{"compound": "orthorhombic Ti5CaO11", "space_group": "No. 62", "system": "(010) face, top layer O, then O and Ti2O", "method": "r2SCAN meta-GGA", "calculated energy gap at the surface [eV]": 3.02}